When copper cadmium aluminum selenide (CuCd2AlSe4) (space group I-42m) (light: lamp, lifetime: 1, gap: HSE06, bands: semilocal) is calculated with a photovoltaic cell's simulation (drift-diffusion, with HSE06's gap and AMSET on r2SCAN's bands), the light-to-electricity conversion efficiency under the lamp is 26.4 %, the open-circuit voltage under lamp illumination is 0.80 V, the Isc per watt of incident lamp light is 441 mA/W and the FF (lamp illumination) is 75 %.
We ran a photovoltaic cell's simulation (drift-diffusion, with HSE06's gap and AMSET on r2SCAN's bands) on magnesium cadmium zinc telluride (MgCd2ZnTe4) (space group I-4) (light: lamp, lifetime: 1, gap: HSE06, bands: semilocal) and found that its light-to-electricity conversion efficiency under the lamp is 28.1 %, its open-circuit voltage under lamp illumination is 0.91 V, its Isc per watt of incident lamp light is 389 mA/W and its FF (lamp illumination) is 79 %.
We ran a photovoltaic cell's simulation (drift-diffusion, with HSE06's gap and AMSET on r2SCAN's bands) on cadmium beryllium telluride (Cd2BeTe3) (space group Cmc21) (light: lamp, lifetime: 1, gap: HSE06, bands: semilocal) and found that its light-to-electricity conversion efficiency under the lamp is 18.7 %, its open-circuit voltage under lamp illumination is 1.05 V, its Isc per watt of incident lamp light is 224 mA/W and its FF (lamp illumination) is 79 %.